Computed values

- vapor-phase ligand metathesis of WBr5 with TiCl4 giving WBr4Cl and TiBrCl3: PBE0-D3(BJ)//ωB97X-D3(BJ) (remark: not checked against measurements; strong spin-orbit coupling is left out) transition-state enthalpy at 298 K (relative to the separated reactants, doublet path, step 2 of 2) -21.3 kJ/mol
- vapor-phase ligand metathesis of BBr3 with BCl3 giving BBr2Cl and BBrCl2: ωB97M-V//ωB97X-D3(BJ) (remark: not checked against measurements) transition-state enthalpy at 298 K (relative to the separated reactants, singlet path, step 1 of 2) 57.9 kJ/mol
- vapor-phase ligand metathesis of NbI5 with TiCl4 giving NbClI4 and TiCl3I: r2SCAN-D4//ωB97X-D3(BJ) (remark: not checked against measurements) transition-state enthalpy at 298 K (relative to the separated reactants, singlet path, step 1 of 2) -5.9 kJ/mol
- vapor-phase ligand metathesis of WO(CH3)Cl3 with Al(CH3)3 giving WO(CH3)2Cl2 and Al(CH3)2Cl: PBE0-D3(BJ)//ωB97X-D3(BJ) (remark: not checked against measurements; DFT didn't confirm the whole path) transition-state enthalpy at 298 K (relative to the separated reactants, singlet path, step 2 of 2) -28.7 kJ/mol
- silylation reaction SiH2Cl2 + Rh(acac)(cod) → Hacac + Rh(SiHCl2)(cod) in the gas phase, Hacac: acetylacetone (enol), acac: acetylacetonate, cod: 1,5-cyclooctadiene: PBE0-D3(BJ)//ωB97X-D3(BJ) (remark: not checked against measurements) transition-state enthalpy at 298 K (relative to the separated reactants, singlet path, step 2 of 2) 58.0 kJ/mol
- silyl-transfer reaction IrCl3 + SiH2Cl2 → Ir(SiHCl2)Cl2 + HCl in the gas phase: r2SCAN-D4//ωB97X-D3(BJ) (remark: not checked against measurements; strong spin-orbit coupling is left out) transition-state enthalpy at 298 K (relative to the separated reactants, triplet path, step 2 of 2) -71.5 kJ/mol
- gas-phase reaction Ru(C2H5)Cp(CO)2 + HOSiH2OSiH2OH → Ru(OSiH2OSiH2OH)Cp(CO)2 + C2H6, path: proton relay through the neighboring OH; second reactant: a molecular model of a pair of neighbouring silanols; surface modeled: silica: PBE0-D3(BJ)//ωB97X-D3(BJ) (remark: not checked against measurements; DFT didn't confirm the whole path; the direct proton transfer may be lower) transition-state enthalpy at 298 K (relative to the separated reactants, singlet path, step 1 of 2) 111.8 kJ/mol
- vapor-phase ligand metathesis of Co(CH2CHCH2)(CO)3 with BCl3 giving CoCl(CO)3 and BCl2CH2CHCH2: PBE0-D3(BJ)//ωB97X-D3(BJ) (ωB97X-V for some structures) (remark: not checked against measurements; part of the path wasn't followed, so the barrier may be higher) transition-state enthalpy at 298 K (relative to the separated reactants, singlet path, step 2 of 2) 5.9 kJ/mol
- the gas-phase reaction Al(CH3CH(CH3)O)(CH3)2 + Si(OH)3(Si(OH)3) → Al(CH3CH(CH3)O)(Si(OH)3)(CH3) + Si(OH)3(CH3), second reactant: a molecular model of an oxygen vacancy, which is an Si-Si bond; surface modeled: silica: PW6B95-D3(BJ)//ωB97X-D3(BJ) (remark: not checked against measurements; another of the model's groups binds in the highest saddle, which may lie too low; a lower saddle may exist) transition-state enthalpy at 298 K (relative to the separated reactants, singlet path, step 1 of 2) -9.0 kJ/mol
- the gas-phase insertion MoH2(EtCp)2 + SiF2 → MoH(SiHF2)(EtCp)2: PW6B95-D3(BJ)//ωB97X-D3(BJ) (remark: the same calculation in ωB97M-V missed its lab check on activation energies; part of the path wasn't followed, so the barrier may be higher) transition-state enthalpy at 298 K (relative to the separated reactants, singlet path) 14.9 kJ/mol
- the gas-phase ligand exchange Ru(EtCp)(dmpd) + AlCl3 → Ru(EtCp)Cl + Al(dmpd)Cl2, dmpd: 2,4-dimethylpentadienyl: r2SCAN-D4//ωB97X-D3(BJ) (remark: not checked against measurements) transition-state enthalpy at 298 K (relative to the separated reactants, singlet path, step 1 of 2) -38.6 kJ/mol
- vapor-phase ligand metathesis of MoO2Br2 with TiCl4 giving MoO2BrCl and TiBrCl3: PW6B95-D3(BJ)//ωB97X-D3(BJ) (remark: not checked against measurements; a lower saddle may exist) transition-state enthalpy at 298 K (relative to the separated reactants, singlet path, step 2 of 2) 17.8 kJ/mol
- the gas-phase protolysis Ta(NH2)Br4 + NH3 → Ta(NH2)2Br3 + HBr: PW6B95-D3(BJ)//ωB97X-D3(BJ) (remark: the same calculation in ωB97M-V missed its lab check on activation energies) transition-state enthalpy at 298 K (relative to the separated reactants, singlet path, step 2 of 2) 34.4 kJ/mol
- gas-phase oxygen transfer Rh(EtCp) + N2O → RhO(EtCp) + N2: PW6B95-D3(BJ)//ωB97X-D3(BJ) (remark: the same calculation in ωB97M-V missed its lab check on activation energies; spin-contaminated; part of the path wasn't followed, so the barrier may be higher; a far lower saddle may exist) transition-state enthalpy at 298 K (relative to the separated reactants, singlet path) 9.6 kJ/mol
- the gas-phase oxidative addition Ni(CO)3 + PH3 → NiH(PH2)(CO)3: PBE0-D3(BJ)//ωB97X-D3(BJ) (remark: the same calculation in ωB97M-V missed its lab check on activation energies; a far lower saddle may exist) transition-state enthalpy at 298 K (relative to the separated reactants, singlet path, step 2 of 2) 98.8 kJ/mol
- the gas-phase silylation Cu(dmap)2 + SiHCl3 → Cu(SiCl3)(dmap) + Hdmap, Hdmap: 1-dimethylamino-2-propanol, dmap: 1-dimethylamino-2-propoxide: ωB97M-V//ωB97X-D3(BJ) (remark: not checked against measurements) transition-state enthalpy at 298 K (relative to the separated reactants, doublet path, step 1 of 2) 17.7 kJ/mol